First-principles data

bare GaAs(111)B-(2×2), reaction AsH3(g) → AsH2* + H* (dissociative adsorption) at two atoms of one trimer (bare As and bare As), 1.66 nm² cell / transition-state theory on r2SCAN+rVV10 (remark: this method missed its lab check on barriers) / log10 of the reaction rate per free site in s⁻¹ from the gas at 1 Torr and 400 °C -10.5 / log10 of the reaction rate per free site in s⁻¹ from the gas at 1 Torr and 550 °C -8.0 / log10 of the reaction rate per free site in s⁻¹ from the gas at 1 Torr and 700 °C -6.2 / log10 of the rate constant in s⁻¹ from the adsorbed state at 400 °C -2.8 / log10 of the rate constant in s⁻¹ from the adsorbed state at 550 °C 0.0
the aqueous cleavage of the Si-N bond of Si(OH)3-NH2 (a cluster model of silicon nitride) by water (helped by NH3), 3 further explicit waters, etchant at 1 mol/L, associative path / r2SCAN-D4/SMD//B3LYP-D4 (remark: this method missed its lab check) / Gibbs free energy of association of the separated reactants into the reactant complex at 25 °C 13.1 kJ/mol / Gibbs free energy difference ΔG at 25 °C of transition state 1 (Si-O formation accompanied by H transfer) with respect to the sum of the isolated reactants 34.6 kJ/mol / ΔG for forming the first intermediate, an adduct, from the separate reactants at 25 °C 2.8 kJ/mol / second-intermediate free energy referenced to the free reactants (adduct, 25 °C) -11.2 kJ/mol / Gibbs free energy of TS3 (Si-N bond cleavage) relative to the separated reactants at 25 °C 1.4 kJ/mol / ΔG(separated reactants → product complex) at 25 °C -49.2 kJ/mol
gaseous HfF4(NH3), name: amminetetrafluorohafnium / r2SCAN-D4//ωB97X-D3(BJ) (remark: not checked against measurements; the ion is at best metastable) / anion vertical detachment energy (anion consists of loosely bound fragments) 2.47 eV
*SiHCl2 → *SiHCl + *Cl over Cu(111) / optB88-vdW//rev-vdW-DF2 (remark: the same calculation in rev-vdW-DF2 missed its lab check) / energy barrier for the surface reaction from the adsorbed initial state 0.26 eV
β-ZrF4(100) with one additional formula unit of ZrF4, reaction Zr(py)* + 4 F* → ZrF4(py)(g) (py = pyridine) at the added Zr atom (originally bonded to 6 F), 1.54 nm² cell / r2SCAN+rVV10 (remark: not checked against measurements) / E_des(etch product) 2.60 eV
amorphous In-Ga oxide (In:Ga = 3:1), O atom (bonded to 4 In; 2.44 Å from the defect) at interstitial H (charge -1; as a hydroxyl; nearest metals In at 2.6 Å, Ga at 2.6 Å, In at 2.8 Å, In at 2.8 Å and In at 3.1 Å) / r²SCAN (remark: not checked against measurements; a learned potential made the glass; it may ionize in a larger cell; metals trap two of the electrons, and in HSE06 such forms are almost never as stable as charge +1; includes a lasting rearrangement of the glass; without the cell's charged background, about 0.2 eV higher per unit of positive charge; with the core hole its sign may differ) / initial-state contribution to the O 1s binding energy shift from the average over O atoms in the defect-free film 0.13 eV / initial-state chemical shift of the O 1s XPS binding energy from the same atom's defect-free value 0.22 eV
clean Mo(110), reaction [C5HF6O2]* + Mo(CO)6 → [C5HF6O2]Mo(CO)5* + CO at a full inhibitor layer of hexafluoroacetylacetone (enol) (bound by Hhfac → C5HO2F6* + ½ H2; 2.6 per nm²), 1.54 nm² cell / r2SCAN+rVV10 (remark: an unconfirmed saddle) / Bader partial charge on the reacting O atom in the transition-state structure -1.15 e / Bader partial charge on the reacting Mo atom in the transition-state structure 1.44 e / Bader partial charge on the reacting C atom in the transition-state structure 1.17 e
hydroxylated m-ZrO2(-111) surface (4.5 bridging OH/nm²), reaction C5H7O2* + H2 → Hacac + H* at a full inhibitor layer of acetylacetone (enol) (bound by Hacac + OH* → C5H7O2* + H2O; 3.0 per nm²), 1.33 nm² cell, gas at 10 Pa / transition-state theory on r2SCAN+rVV10 (remark: this method missed its lab check on layers' densities and losses) / Arrhenius activation energy of the surface reaction starting from the adsorbed state at 250 °C 2.29 eV / log10(ν / s⁻¹) of the reaction out of the adsorbed state at 250 °C 11.8 / log10 of the rate constant from the adsorbed state in s⁻¹ at 250 °C -10.3 / base-10 logarithm of the reverse rate coefficient in s⁻¹ at 250 °C 11.3 / Ea for desorption of the gaseous product (Arrhenius, 250 °C) 0.71 eV / log10 A (s⁻¹) for desorption of the gaseous product at 250 °C 19.0
the asymmetric 40.5° grain boundary (5 -14 3)/(-5 -13 6) (Σ23) in CsCl-type RuAl / r2SCAN + Landauer transport (remark: this method missed its lab check on pure metals' clean boundaries; a form of nearly equal energy has another resistance) / specific resistance 1.39 fΩ m² / mean electron reflection probability for incidence from the (5 -14 3) grain 64.7 % / mean electron reflection probability for incidence from the (-5 -13 6) grain 65.5 % / Landauer conductance per unit area 0.4672 ×10¹⁵ S/m²
reaction Ir(MeCp)(chd)* → Ir(cyclo[C(CH2)CHCHCHCH])(chd)* + H* on Ir(111) precovered with 1.2 (MeCp) per nm², 1.61 nm² cell, chd: 1,3-cyclohexadiene / rev-vdW-DF2 (remark: this method missed its lab check on clean surfaces' barriers; any barrier to entering the layer is left out) / apparent activation energy relative to the gas-phase reactant -0.16 eV
Σ9 (771)/(-5-57) asymmetrical [1-10] tilt grain boundary in fcc rhodium / r²SCAN (remark: this method missed its lab check) / interfacial energy of the grain boundary 1.287 J m-2 / Vxs/A 0.27 Å
Na2CdPb (space group F-43m, no. 216), r2SCAN structure / r2SCAN + Boltzmann transport with a constant relaxation time (remark: this method missed its lab check on Hall coefficients for a constant mean free path) / weak-field ordinary Hall coefficient at 295 K -54.0 ×10⁻¹⁰ m³/C